Computed values

Calculations on AlPb2TaO6 in Fm-3m with DFT-PBEsol yield a conduction-band effective mass of 0.26 m₀.

Calculations on Ce2ZrO6 in P-3m1 with optB86b-vdW yield a harmonic mean of the directional hole effective masses of 2.147 m₀.

With DFT-r2SCAN, we obtain for Ti4Ir2Si3Ge in Cm a volume per atom of 14.8 Å³/atom.

Calculations on NbSnPt2S8 in C2/m with rVV10 yield an average DOS within approximately ±0.4 eV of the Fermi level of 0.243 states/eV per atom.

With MACE-MPA-0 (machine-learned potential), we obtain for Zr2PdAuGa4 in Amm2 a volume per atom of 17.5 Å³/atom.

With PBEsol+D3(BJ), we obtain for Ba2ZnO3 in Immm (+1% uniaxial strain along [100]) a conduction-band effective mass of 0.55 m₀.

Calculations on CdMnSe2 in Cm (+1.6% biaxial strain in the (001) plane) with DFT (LDA) yield a total magnetic moment per atom of 0.00 μB per atom.

Calculations on PtPdSb4 in Fd-3m with PET-MAD-S 1.6 (machine-learned potential) yield an enthalpy of formation of -0.15 eV atom⁻¹.

With DFT-r2SCAN, we obtain for V2GaB in P63/mmc (on the lattice of V2GaC) a second-order elastic constant C33 of 350.0 GPa, a second-order elastic constant C44 of 166.9 GPa, a VRH Poisson's ratio of 0.246, a polycrystalline P-wave velocity of 7.649 km/s, a transverse elastic wave velocity in the polycrystal of 4.441 km/s and an elastic-constant Debye temperature T_D of 644.8 K.

With r2SCAN+D3(BJ), we obtain for In2GaTe2S in P4mm (at 4 GPa) a volume change of -9.444 %.

Calculations on ZnGeTe2 in P4/mmm with PET-OMAD-S (machine-learned potential) yield a second-order elastic constant C44 of 24.23 GPa, a VRH Poisson's ratio of 0.272, a polycrystalline P-wave velocity of 3.833 km/s, a transverse elastic wave velocity in the polycrystal of 2.144 km/s and an elastic-constant Debye temperature T_D of 246.4 K.

Calculations on sinoite (Si2N2O) (+1.2% shear strain between [100] and [001]) with DFT-PBEsol yield a computed E_g (direct) of 4.924 eV.

With DFT-r2SCAN, we obtain for LaFeIrSi2 in C2 an average DOS within approximately ±0.4 eV of the Fermi level of 0.480 states/eV per atom and an energy difference ΔE with respect to the I-4m2 ordered configuration of 0.733 meV per atom.

Calculations on WCoNi2Ge2 in P4mm with optPBE-vdW yield a total magnetic moment per atom of 0.15 μB per atom.

With HSE12s, we obtain for Al2LaSi2 in P4/mmm a computed energy band gap of 0.00 eV.

With DFT-PBEsol, we obtain for CsMg4SbAs2 in P4/mmm a volume per atom of 28.2 Å³/atom.